Simulation summary

MnSe (manganese monoselenide) [Fm-3m] | LDA | net magnetic moment 1.95 μB per atom
Co4Cu [Immm] | r2SCAN | net magnetic moment 1.43 μB per atom
MnFeNi [I4mm] | r²SCAN+rVV10 (remark: not the ground state) | net magnetic moment 2.23 μB per atom
FeCo5 [Cm] | r2SCAN | net magnetic moment 1.86 μB per atom
ZrV [Pm-3m] | PBEsol | net magnetic moment 1.08 μB per atom
InCr3O4Cl4, sheet | RPBE | net magnetic moment 0.75 μB per atom
Ni (nickel), (0001) film, about 10 Å thick, with gold in place of the outermost nickel | LDA | net magnetic moment 0.33 μB per atom
O'3-NaNiO2 [C2/m] | PBEsol | net magnetic moment 0.25 μB per atom